Computed values

| Compound | Space group | Functional | Worst-axis ρ_0λ [×10⁻¹⁶ Ω m²] |
|---|---|---|---|
| ZrCu2Al4 | P21/m | DFT-r2SCAN | 42.7 |
| Hf3Ti2Rh3 | Immm | DFT-r2SCAN | 35.5 |
| Y8Ge3PTe4 | R-3m | r²SCAN+rVV10 | 51.3 |
| Ba2Rh5Sn4 | Fmmm | DFT-r2SCAN | 58.6 |